Calculated properties

GGA-PBEsol predicts that MgScNO (space group Pbcm, #57) has a lowest optical phonon at the zone centre (negative if imaginary) of 115.6 cm⁻¹.